First-principles data

We ran r²SCAN+rVV10 on orthorhombic Cs₃InSbAs (Ima2, #46) and found that its mass density is 4.59 g/cm3, its energy above the lowest-energy combination of other phases is 27 meV per atom and its cohesive energy is 2.42 eV/atom. We ran DFT-r2SCAN on K5Sr2O2 (Cmcm) and found that its mass density is 1.48 g/cm3 and its cohesive energy is 2.77 eV/atom.